DFT results

r²SCAN run on U2Al (P6/mmm), (11-20) surface finished: WF = 3.86 eV
r²SCAN run on Al3LiNi4 (P4/mmm) finished: volume per atom = 11.5 Å³/atom
r²SCAN run on Ba2Ru3O8 (C2/m) finished: volume per atom = 15.0 Å³/atom
the study of adsorption in BEEF-vdW (on RPBE's structures) run on Fe4Ga2Rh (R-3m), (0001) surface plane, slab: large finished: BEEF-vdW ensemble uncertainty in the O adsorption energy = 0.19 eV
r²SCAN run on HfPd6Ti (P6_3/mmc), O at an interstitial site (O_i) finished: binding energy of an extra oxygen atom to the host lattice = 1.30 eV, relaxation volume of one O interstitial = 11.1 Å3, change in total magnetic moment of the cell on adding one O atom = 0.00 μ_B
r²SCAN+rVV10 run on CdGaSbTe (I2_12_12_1) finished: shear modulus of elasticity = 21 GPa, Young's modulus (Y) = 55 GPa
HSE run on O9V3Y (C2/c) finished: volume per atom = 18.5 Å³/atom
r²SCAN run on BeCuGaSe3 (Cm) finished: mass density = 5.20 g/cm3, signed distance to the hull of all other phases (positive above) = 27 meV atom⁻¹, E_coh = 3.69 eV per atom
the study of adsorption in HSE06+D4 (starting from r²SCAN+rVV10's structures) run on HgZn2Se3 (Cc), (010) surface finished: ΔE_ads of O (HSE06-D4) = 2.49 eV, ΔE_ads of S (HSE06-D4) = 0.72 eV, E_ads(O) − E_ads(S) (HSE06+D4) = 1.772 eV
r²SCAN+U run on Sr3MnTiO7 (I4mm) finished: formation energy per atom = -3.03 eV per atom
HSE run on CrLiMg6O8 (P4/mmm) finished: calculated band gap E_g = 3.28 eV
r²SCAN run on Fe2CrGe (Fm-3m), (110) surface finished: surface energy γ = 1.67 J m-2
the study of adsorption in HSE06+D4 (starting from r²SCAN's structures) run on Cu6GeIn (Pmm2), (001) surface plane (remark: on one of two sides that nearly tie) finished: COOH adsorption energy (HSE06+D4) = -0.66 eV, HSE06-D4 relative adsorption energy ΔΔE_ads(COOH − HCOO) = 0.75 eV, HCOO adsorption energy (HSE06+D4) = -1.41 eV
r²SCAN+rVV10 run on AsCsEuS3 (P2_1/c), (100) surface plane finished: ionization potential (IP) = 1.70 eV
r²SCAN run on B3Hf2 (Cmcm), Al at an interstitial site (Al_i) (remark: with one B atom pushed out of its site) finished: voltage on addition of one Al atom = -1.59 V, relaxation volume of one Al interstitial = 19.6 Å3
r²SCAN+U run on MoO6Sr3 (R-3) finished: incompressibility = 102 GPa
r²SCAN+rVV10 run on ZrCd7Sn8Sb8As8 (P1) finished: volume per atom = 31.3 Å³/atom
the study of doping limits (r²SCAN, against HSE06's band edges) run on Dy2S3 (Pnma) finished: n-type dopability limit below the conduction-band minimum (CBM) = -1.49 eV, E_pin(p-type) − E_VBM = 0.10 eV, larger of the doping-limit offsets E_C − E_lim(n) and E_lim(p) − E_V = 0.10 eV
r²SCAN run on InY2 (P6_3/mmc), (112) surface plane finished: WF = 3.53 eV
r²SCAN run on FeWN2 (P63/mmc), (0001) surface finished: H2 adsorption energy ΔE_ads in the molecular state from r2SCAN = -0.57 eV
r²SCAN run on AlCuNi (Cmcm), (130) surface plane, non-spin-polarized finished: surface energy γ = 2.00 J m-2
DD-RSH-CAM, as a correction to r²SCAN run on MgAl2SiN4 (Pmn21), (010) surface (remark: about 0.6 eV less on a face of like energy) finished: DD-RSH-CAM ionization potential of the most stable surface = 7.03 eV, EA (DD-RSH-CAM) = 0.45 eV
GGA-PBEsol run on Mo3Ir (Pm-3n), (111) surface finished: WF = 4.37 eV
r²SCAN run on ScNi4Au (F-43m), (110) surface finished: surface energy γ = 2.05 J m-2